Calculated properties

In4TeSe2S [Cm], sheet, 1 layer; HSE06@PBE (remark: doubtful); conduction band minimum below the vacuum level: 4.0 eV